Simulation summary

[vdW-DF-cx] ordered In₀.₂₅Ga₀.₇₅P₀.₇₅Sb₀.₂₅ (space group #160) (remark: doubtful: it includes the strain energy of another functional's geometry): enthalpy of formation = -0.21 eV/atom
[DFT (PBEsol)] C1 N3 V4 (space group #35), lattice parameters set to Ta₄CN₃ values: ρ(300 K) = 88.8 μΩ cm
[DFT (PBEsol)] Br2 Cu1 H4 O2 (space group #12) (remark: not the ground state): enthalpy of formation = -0.82 eV/atom
[HSEsol] intermetallic Ti₃Zn₂In (space group #123): volume = 16.0 Å^3/atom
[AM05] BaRuRhP2 (space group I-4m2): density of states within about 0.2 eV of the Fermi energy = 0.385 states/eV per atom
[r2SCAN meta-GGA] ordered Mg₀.₂Hg₀.₈S₀.₈Se₀.₂ (space group #160), under biaxial strain of -0.8% in the (0001) plane: volume = 25.8 Å^3/atom
[HSE06 hybrid DFT] Al1 Ga1 Ge1 La1 Mn2 (space group #99) (remark: doubtful: it relaxed to a cell whose proportions differ from the given one's by over 8%): volume = 21.6 Å^3/atom
[DSH] strontium thallium indium bromide (Sr₂TlInBr₆) (space group #146): calculated electronic band gap = 5.54 eV
[PET-MAD-S 1.6 (machine-learned potential)] intermetallic YZn₃Al₄ (space group #123): volume = 17.8 Å^3/atom
[DFT (PBEsol)] As1 Bi1 Ca1 Mg1 Sr1 (space group #36): enthalpy of formation = -0.94 eV/atom
[DFT (PBEsol)] RhPdCuAl (space group F-43m), +3% biaxial strain in the (111) plane: volume = 13.6 Å^3/atom
[DFT (PBEsol)] copper selenide (Cu₃Se₂) (space group #155): density of states within about 0.2 eV of the Fermi energy = 0.809 states/eV per atom, G_Hill = 22.95 GPa, E_Hill = 63.19 GPa, c11 = 121.3 GPa, c12 = 66.39 GPa, c13 = 71.00 GPa